DFT results

As16 Au1 Be8 Ge7 (space group I4̄) by r2SCAN meta-GGA → atomic volume 19.9 Å3/atom
(001)-oriented ordered Ba₁.₅Sr₀.₅MgSi₂O₇ surface (space group Cm) by G₀W₀@r²SCAN, with the vacuum from r²SCAN → EA (G0W0, most stable surface) -2.39 eV, G0W0 ionization potential of the most stable surface 5.17 eV
Ca1 Mg1 O6 Sr1 Te1 (space group Pc) by r²SCAN+U, scaled to measurement → Mn²⁺ luminescence energy from r2SCAN+U 1.97 eV
MgCN2 (space group I-42d), (100) surface by r²SCAN+rVV10 → surface energy per unit area 0.67 J/m^2
strontium titanium oxide (Sr₅Ti₅O₁₃) (space group P4/m) by r2SCAN meta-GGA → elastic shear modulus 80 GPa, modulus of elasticity 200 GPa
lanthanum osmium germanide (LaOsGe₃) (space group I4mm), (105)-oriented surface by r2SCAN meta-GGA → surface energy per unit area 1.34 J/m^2
Ge1 Pt1 Se1 (space group Pca2₁) by r²SCANh → calculated band-gap energy 1.02 eV
Y3GaC (space group Pm-3m), element: H by r²SCAN+rVV10 → mean hydrogen binding energy at interstitial sites 0.33 eV, volume expansion upon H insertion -0.3 %, incorporated H content x (atoms/f.u.) 1
Tm₃Pt₅ intermetallic (space group Cmcm) by r2SCAN meta-GGA → density 16.34 g/cm^3, E_compound − E_competing phases -9 meV/atom, electronic DOS g(EF) 0.32 per eV per atom
zirconium zinc arsenide (Zr₂ZnAs) (space group P2₁/m) by r2SCAN meta-GGA → ΔEf -0.85 eV atom⁻¹
thallium sulfide (Tl₇S₅) (space group C2/m), (311̄)-oriented surface by r2SCAN meta-GGA → work function 4.43 eV
Ag1 O48 Si23 (space group P1) by HSE06 hybrid DFT → calculated band-gap energy 2.11 eV
O48 Ru1 Si15 Zn16 (space group P1) by r2SCAN meta-GGA → largest site-resolved magnetic moment 1.03 Bohr magnetons, μ0M 0.03 T
(411)-oriented Ir3Ge7-type Mo₃Sb₇ surface by r2SCAN meta-GGA → surface energy per unit area 0.95 J/m^2
lanthanum tin telluride (La₃SnTe₂) (space group C2/c) by r²SCAN+rVV10 → atomic volume 34.5 Å3/atom
AlTaO4 (space group Cmmm) by r2SCAN meta-GGA → K0 238 GPa
Ca2 N3 P1 (space group Cmce) by r²SCAN+U ΔSCF, scaled to measurement → estimated position of the lowest-energy 4f–5d absorption of trivalent cerium 2.39 eV
strontium niobium oxide (Sr₄Nb₅O₁₅) (space group C2/m), (401̄)-oriented surface by r2SCAN meta-GGA → r2SCAN E_ads(H₂, molecular) -0.30 eV
bismuth fluoride (BiF₄) (space group I4₁/amd) by r2SCAN meta-GGA → calculated band-gap energy 0.00 eV
zirconium niobium antimonide (ZrNbSb) (space group I4/mmm), (001)-oriented surface by r2SCAN meta-GGA → surface energy per unit area 1.02 J/m^2
potassium barium niobium oxide (K₄BaNb₅O₁₅) (space group C2/m) by r2SCAN meta-GGA → density 5.11 g/cm^3, E_compound − E_competing phases -1 meV/atom, atomization energy per atom 6.07 eV atom⁻¹, electronic DOS g(EF) 0.15 per eV per atom
calcium molybdenum oxide (Ca₆MoO₈) (space group Fm3̄m) by HSE06 hybrid DFT → calculated minimum vertical gap between the valence and conduction bands 1.87 eV, calculated SOC-corrected band gap 1.79 eV
barium magnesium bromide (Ba₂MgBr₆) (space group P2₁/c), (100)-oriented surface by r²SCAN+rVV10 → surface energy per unit area 0.32 J/m^2
LaNiBi2 (space group P4/nmm), face: (1 1 1) by r2SCAN meta-GGA → surface energy weighted by Wulff facet area fractions 0.70 J/m^2, percentage of total facet area from the dominant form in the equilibrium morphology 51 %, ECS flatness 1.008, degree of elongation of the equilibrium particle shape 1, Wulff shape sphericity Ψ 0.96, E_form (5 nm NP) -0.478 eV atom⁻¹
Pd3PtAl3Si (space group R3) by r2SCAN meta-GGA → net spin moment 0.00 μ_B/atom
F5 Rb1 Sb1 (space group P1) by r²SCAN+rVV10 → calculated minimum vertical gap between the valence and conduction bands 4.33 eV
barium nickel uranium oxide (Ba₂NiUO₆) (space group Fm3̄m) by r²SCAN+U → density 7.61 g/cm^3, E_compound − E_competing phases -7 meV/atom
LaAl12O19 (space group P63mc) by r2SCAN meta-GGA (remark: the magnetic order is undecided) → net spin moment 0.02 μ_B/atom
scandium magnesium nitride (Sc₂Mg₂N) (space group P3̄m1) by r2SCAN meta-GGA → surface energy weighted by Wulff facet area fractions 0.97 J/m^2, percentage of total facet area from the dominant form in the equilibrium morphology 35 %, ECS flatness 1.259, degree of elongation of the equilibrium particle shape 1, E_form (5 nm NP) -0.711 eV atom⁻¹
ordered Hf₀.₇₅Ti₀.₂₅C (space group R3̄m), point defect V_C⁰ by r2SCAN meta-GGA → total magnetic moment change ΔM upon vacancy formation 0.00 Bohr magnetons
tungsten oxide (WO₃) (space group Pbcm), point defect As_W by the study of a defect (r²SCAN, along one configuration coordinate) → FWHM of the defect emission band at 300 K 0.72 eV, total Huang-Rhys (HR) factor of the defect centre 22.1
TaPtTe5 (space group Cmcm), (010) surface by r²SCAN+rVV10 → surface energy per unit area 0.18 J/m^2